According to r²SCAN-D4//ωB97X-D3(BJ), Sb(N(CH3)2)3 + CH3OH → Sb(N(CH3)2)2(CH3O) + HN(CH3)2 (gas phase) (remark: the same calculation in ωB97M-V missed its lab check on activation energies) has an activation enthalpy at 298 K (from separated reactants, singlet path) of -3.8 kJ/mol.